{"compound": "hafnium zirconate (HfZrO₄)", "space_group": "Pc", "system": "nearest-neighbor Al_{Zr}–Hᵢ pair, polar orthorhombic phase, Hf and Zr in alternate (001) planes, charge +1, spin 1/2, about C1 symmetry, nucleus: H with 1 O at 0.98 Å and 1 Hf at 2.46 Å, part of the defect, 3.36 Å from the atom with the most spin", "method": "hybrid DFT (HSE06)", "remark": "a lower, rearranged state exists", "isotropic ¹H hyperfine coupling a [MHz]": 0.25, "axial ¹H hyperfine coupling b (A∥ = a + 2b) [MHz]": 1.83, "net spin on the atom (in its Voronoi cell) [electrons]": 0.001}
{"compound": "perovskite modification of KNbO₃", "system": "(111) epilayer with -2% biaxial strain, sp. gr. R3m, pseudocubic a ≤ b ≤ c", "method": "DFT (LDA)", "remark": "not checked against measurements", "mean polar displacement of Nb along a [Å]": 0.068, "mean polar displacement of Nb along b [Å]": 0.072, "mean polar displacement of Nb along c [Å]": 0.072}
{"compound": "amorphous ternary oxide containing gallium and zinc in a mole ratio of 1 to 5", "system": "Zn atom (bonded to 4 O; 3.46 Å from the defect) at interstitial H (charge -1; as H on metal; nearest metals Zn at 1.6 Å, Zn at 1.8 Å, Zn at 3.0 Å, Zn at 3.0 Å and Zn at 3.2 Å)", "method": "DFT (r2SCAN)", "remark": "such values missed their lab check; a learned potential made the glass; usually not the lowest form at this charge", "quadrupole coupling C_Q of ⁶⁷Zn [MHz]": 22.2, "field-gradient asymmetry η": 0.41}
{"compound": "SiHCl₃(ads) → SiHCl₂(ads) + Cl(ads) on NbSi₂(101̄2) (Si termination, F precoverage 11.7 nm⁻²)", "system": "lateral cell area: 1.53 nm²", "method": "RPBE//rev-vdW-DF2", "remark": "the layer has a lower arrangement that the search missed; the barrier may be too high, as the path starts above the reactants' lowest state; the surface itself rearranges; counts from the reactant's rearranged layer; the top may be too high, as its layer is in a higher form than the reactant's; may include a further rebuilding of the surface; the clean surface's value is doubtful", "energy of the transition state less that on the clean surface, both relative to the gas [eV]": 1.76}
{"compound": "Si0.5Ge0.5(100)-(2×1), with one H on each dimer atom", "system": "etch step (*Si)2(*SiH)GeF + HF(g) → (*Si)2GeF2 + *SiH2 (HF breaking the Ge-Si dimer bond), at a site where one Ge atom starts bonded to F at 1.76, Si at 2.40, Si at 2.41, Si at 2.45 Å, 1.22 nm² cell", "method": "RPBE//r2SCAN+rVV10", "remark": "r2SCAN+rVV10 missed its lab check on barriers; one random arrangement of the alloy", "activation barrier (from the adsorbed state) [eV]": 1.57}
{"compound": "NbC", "space_group": "Fm-3m", "system": "Si migration by the vacancy mechanism, on C's site, paired with a vacancy of C", "method": "PBEsol on r2SCAN geometries", "remark": "the same calculation in r2SCAN missed its lab check; the ideal crystal is unstable in this method", "activation energy of diffusion at a fixed vacancy concentration [eV]": 2.45}
{"compound": "amorphous ternary oxide containing indium and zinc in a mole ratio of 2 to 1", "system": "O atom (bonded to 2 In and 2 Zn; 3.35 Å from the defect) at interstitial H (charge -1; as H on metal; nearest metals Zn at 1.7 Å, In at 2.1 Å, In at 3.0 Å, Zn at 3.3 Å and In at 3.9 Å)", "method": "LAK on r2SCAN geometries", "remark": "such values missed their lab check; a learned potential made the glass; usually not the lowest form at this charge", "quadrupole coupling C_Q of ¹⁷O [MHz]": 2.56}
{"compound": "breaking of the Si-N bond by OH⁻(aq) in SiN_x modeled as the cluster SiF₃-N(SiH₃)₂", "system": "etchant at 1 mol/L, no additional explicit waters, associative path", "method": "ωB97M-V/C-PCM//B3LYP-D4", "remark": "this method missed its lab check; with so few waters the separated reactants lie too high, so the etchant seems too reactive", "Gibbs energy of the reactant complex relative to the separated reactants (25 °C) [kJ/mol]": 18.8, "Gibbs energy of the intermediate relative to the separated reactants (adduct, 25 °C) [kJ/mol]": -166.9, "Gibbs energy of the second transition state relative to the separated reactants (Si-N breaks and H transfer, 25 °C) [kJ/mol]": -70.8, "Gibbs energy of the product complex relative to the separated reactants (25 °C) [kJ/mol]": -138.2}
{"compound": "monoclinic HfO2", "space_group": "P21/c", "system": "C on O's site next to Lu on Hf's site, charge +3, on the O site with 3 Hf at 2.04 to 2.14 Å", "method": "DFT (r2SCAN)", "remark": "such values missed their lab check, which had only other elements", "initial-state Hf 4f binding-energy shift from the perfect crystal (one atom 2.6 Å from the defect's centre) [eV]": 0.80, "initial-state Hf 4f binding-energy shift from the perfect crystal (one atom 2.9 Å from the defect's centre) [eV]": 0.49, "initial-state Hf 4f binding-energy shift from the perfect crystal (one atom 3.1 Å from the defect's centre) [eV]": 0.38, "initial-state Hf 4f binding-energy shift from the perfect crystal (one atom 4.4 Å from the defect's centre) [eV]": 0.67, "initial-state Hf 4f binding-energy shift from the perfect crystal (one atom 4.8 Å from the defect's centre) [eV]": 0.87}
{"compound": "RhCl(CO)₂_ads + BH₂_ads → Rh(CO)₂_ads + BH₂Cl_ads over Rh(100)", "method": "r2SCAN+rVV10//rev-vdW-DF2", "remark": "the same calculation in rev-vdW-DF2 missed its lab check; only an estimate, as no saddle converged; further bonds break past the saddle", "activation barrier from the separately adsorbed reactants [eV]": 1.33}
{"compound": "gaseous MnCp(CO)2(NH3)⁻", "system": "doublet, in loosely held pieces, anion of: amminedicarbonyl(cyclopentadienyl)manganese", "method": "ωB97X-D3(BJ)", "shortest Mn-C distance [Å]": 1.758, "Mn-N distance [Å]": 3.816}
{"compound": "SrHfO₃ perovskite with 2 Na on Sr sites and 1 oxygen vacancy per 8 f.u.", "system": "lowest-energy ordering sampled, stress-free Pm structure, pseudocubic axes labeled so that a ≤ b ≤ c", "method": "DFT (PBEsol)", "remark": "not checked against measurements; includes local shifts around the defects", "mean polar displacement of Hf along a [Å]": 0.021, "mean polar displacement of Hf along b [Å]": 0.007, "mean polar displacement of Hf along c [Å]": 0.000, "ionic polarization from formal charges [μC/cm²]": 5.2}
{"compound": "gaseous butanal", "system": "C atom (bonded to 3 H and C), isolated molecule", "method": "all-electron r2SCAN ΔSCF on r2SCAN+rVV10 geometries", "core-level C 1s binding-energy shift (relative to C bonded to 4 H in gaseous CH4) [eV]": -0.06}
{"compound": "2×1-reconstructed 3C-SiC(001) surface, otherwise fully H-terminated", "system": "reaction SiHCl3(g) → SiHCl2* + Cl* (dissociative adsorption) at the two atoms of one dimer (bare Si and bare Si), lateral cell area of 1.52 nm²", "method": "rev-vdW-DF2//r2SCAN+rVV10", "remark": "r2SCAN+rVV10 missed its lab check on barriers", "activation barrier (from the adsorbed state) [eV]": 0.04, "transition-state energy (relative to the separated reactants) [eV]": -0.42, "reverse barrier [eV]": 2.25, "overall barrier (largest rise from any state to a later one) [eV]": 0.04}
{"compound": "oxidative addition reaction RhCl(CO)₂ + GeH₄ → RhH(GeH₃)Cl(CO)₂ in the gas phase", "method": "ωB97X-D3(BJ)", "transition-state entropy at 298 K and 1 bar (relative to the separated reactants, singlet path, step 2 of 2) [J/(mol K)]": -154.1, "zero-point contribution to the transition-state enthalpy (relative to the separated reactants, singlet path, step 2 of 2) [kJ/mol]": 6.3}
{"compound": "2H-WSe2 (P63/mmc) with Tc on 4.17% of the W sites (6.7×10²⁰ cm⁻³)", "system": "bulk layered crystal, periodic array of neutral dopants, at the undoped r2SCAN+rVV10 lattice, site symmetry mm2, no spin-orbit coupling", "method": "TASK on r2SCAN+rVV10 geometries", "remark": "not checked against measurements; another form is close in energy, and other methods may prefer it", "energy of the conduction valley at 0.25 of the way from K to H relative to the band edge (undoped host) [eV]": 0.097, "depth of the valence valley at K below the valence band edge (undoped host) [eV]": 0.222, "change on doping in the depth of the valence valley at K below the valence band edge [eV]": -0.012}
{"compound": "wurtzite AlN", "space_group": "P63mc", "system": "Fe on Al's site, charge +1, spin 2, about C3v symmetry, nucleus: Al with 4 N at 1.89 to 1.90 Å, 4.36 Å from the atom with the most spin, mean of 3 alike", "method": "PBEsol on HSE06 geometries", "quadrupole coupling eQVzz/h of ²⁷Al [MHz]": 1.91, "net spin on the atom (in its Voronoi cell) [electrons]": 0.000}
{"compound": "SiH₂I–I bond-breaking step SiH₂I₂* → SiH₂I* + I* on Si-terminated t-WSi₂(112) with 9.6 CO nm⁻² preadsorbed", "system": "lateral cell area: 1.24 nm²", "method": "harmonic transition-state theory on RPBE//rev-vdW-DF2", "remark": "the surface itself rearranges; the layer rearranges into a lower form than its reference; an adsorbed state may be short-lived; the layer has a lower arrangement that the search missed; the barrier may be too high, as the path starts above the reactants' lowest state; counts from the reactant's rearranged layer; the top may be too high, as its layer is in a higher form than the reactant's; the search may have missed a lower arrangement of the layer; may include a further rebuilding of the surface; the layer is metastable; only an estimate, as no saddle converged", "log10 of the backward rate constant in s⁻¹ (300 °C, per site at unit coverages)": -10.2}
{"compound": "zircon (ZrSiO₄)", "system": "Cr_{Si} defect", "method": "DFT (r2SCAN)", "local moment on the Cr atom (charge 0, in its PAW sphere) [μB]": 1.70, "local moment on the Cr atom (charge -1, in its PAW sphere) [μB]": 2.50, "local moment on the Cr atom (charge -2, in its PAW sphere) [μB]": 3.07}
{"compound": "β-Si3N4(0001) with 6.0 NH2 and 6.0 NH per nm²", "system": "band of the symmetric Si-N stretch of N bonded to Hf and two Si (one mode per cell) at the reacting site after the step N-HfCl(NH2)2* + NH3 → N-Hf(NH2)3* + HCl (earlier: HfCl4 binds at N-H and loses Cl as HCl, then NH3 replaces the grafted group's Cl with NH2, releasing HCl (twice)), 1.5 nm² cell", "method": "DFT (PBEsol)", "remark": "such values missed their lab check in r2SCAN+rVV10; the product may have lower forms; less sure, as it couples to atoms that were held", "harmonic wavenumber [cm-1]": 815}
{"compound": "magnesium aluminium oxide spinel", "space_group": "Fd3̄m", "system": "P_{Mg} defect", "method": "hybrid DFT (HSE06)", "remark": "a charge may not be stable", "emission width at 300 K (hole capture at charge 0) [eV]": 0.97}
{"compound": "zinc-blende GaAs", "space_group": "F-43m", "system": "As on Ga's site next to N on As's site, charge 0, C3v symmetry, local vibrational mode: the 2nd highest of 2", "method": "HSE06 at r2SCAN's lattice", "remark": "may lie within the host's longitudinal optical band", "harmonic wavenumber (64-site cell, one k-point) [cm-1]": 306}
{"compound": "polar orthorhombic (Pca21) ZrO₂ with Si on 3.12% of the cation sites and Sn on 3.12% of the cation sites", "system": "unstressed, a single quasi-random Zr₃₀SiSnO₆₄ supercell, uniform P reversal in which polar and spacer layers trade places", "method": "r2SCAN+rVV10", "mean travel of the anions relative to the cations [Å]": 0.428, "effective charge of an anion over its travel [e]": -1.95}
{"compound": "amorphous In-Ga-Zn oxide (In:Ga:Zn = 1:3:6)", "system": "O atom (bonded to 1 Ga and 2 Zn at 1.85 to 1.97 Å), defect-free, quenched sample 8", "method": "DFT (r2SCAN)", "remark": "such values missed their lab check; a learned potential made the glass", "quadrupole coupling C_Q of ¹⁷O [MHz]": 5.34, "field-gradient asymmetry η": 0.46}